First-principles data

BaRhSeO6 (P312, trigonal) was studied in PBEsol+DMFT, where its largest lasting moment of a d shell in the paramagnet equals 0.776 μB and its largest instantaneous moment of a d shell equals 1.412 μB.